Calculations on tetragonal Mn6InGaC2 (space group P4/mmm) (+1.5% (001) biaxial strain) with AM05 yield a net magnetization of 1.08 Bohr magnetons per atom. With PBE+D3(BJ), we obtain for tetragonal CuSnO2 (space group P4/nmm) a density of states within about 0.2 eV of the Fermi energy of 0.375 states/eV per atom. With DFT (PBE), we obtain for cubic CdZnGa4O8 (space group F-43m) (-1.2% (110) biaxial strain) a calculated Eg^dir of 2.082 eV. Calculations on monoclinic B2Nb2SO7 (space group Cm) (-3% (010) biaxial strain) with DFT (PBEsol) yield a d_max from S to its first coordination shell of 1.844 angstrom and a lattice strain perpendicular to the (010) planes of 1.185 %. Calculations on rhombohedral Ti3Nb2N5 (space group R-3m) (under +2.4% shear between [11-20] and [0001]) with MACE-MPA-0 (machine-learned potential) yield a strain energy per atom of 3.559 meV atom⁻¹ and a shear stress τ of 4.729 GPa. Calculations on orthorhombic KNaVF5 (space group Cmcm) with PBE+U yield a net magnetization of 0.25 Bohr magnetons per atom. With DFT (PBE), we obtain for Bi2ScAlO6 (space group P4/mmm) (at 2 GPa) a unit-cell edge length a of 3.952 angstrom, a c-axis lattice parameter of 7.753 angstrom, a density of 8.036 g/cm³, a mean nearest-neighbour (NN) spacing of 2.075 angstrom, a shortest bond length from Bi to its first coordination sphere of 2.719 angstrom and a d_max from Bi to its first coordination shell of 2.817 angstrom. With DFT (PBEsol), we obtain for hexagonal ordered Ge0.75Si0.25 (space group P6_3mc) a volume of 22.1 Å3/atom. With DFT (PBEsol), we obtain for rhombohedral MnFeCo3Pt3 (space group R-3m) (with the lattice vectors of MnFeCo3Ni3) a largest local spin magnetic moment μ_spin of 2.489 μ_B. Calculations on orthorhombic ordered Ta0.6Nb0.4N (space group Amm2) (+1% (001) biaxial strain) with r2SCAN meta-GGA yield a unit-cell edge length a of 2.910 angstrom, a unit cell dimension b of 2.972 angstrom, a c-axis lattice parameter of 25.36 angstrom, a density of 12.09 g/cm³, a mean nearest-neighbour (NN) spacing of 2.228 angstrom and a shortest bond length from Nb to its first coordination sphere of 2.251 angstrom. Calculations on monoclinic CrPtS4 (space group P2/m) with rev-vdW-DF2 yield a volume of 17.5 Å3/atom. Calculations on orthorhombic FeNi3 (space group Pmmm) with DFT (PBEsol) yield a density of states within about 0.2 eV of the Fermi energy of 1.025 states/eV per atom, a mean carrier speed at the Fermi energy of 2.717 10⁵ m/s, a degree of spin polarisation around EF of -66.14 % and a largest local spin magnetic moment μ_spin of 2.644 μ_B. Experimentally, FeNi3 (Cu3Au type, Pm-3m) has an ordered moment of 2.97 μB (for Fe, ordered, neutron diffraction).